Simulation summary

r²SCAN+D3(BJ) run on SO2Cl2 (Fdd2), at 4 GPa finished: volume = 17.3 Å³/atom
optB86b-vdW run on Li2GaBS4 (I-4) finished: volume = 17.4 Å³/atom
rVV10 run on NbMoSe3Te (P3m1) finished: volume = 23.3 Å³/atom
DFT (PBEsol) run on NbTiMo4 (Cmmm) finished: volume = 15.6 Å³/atom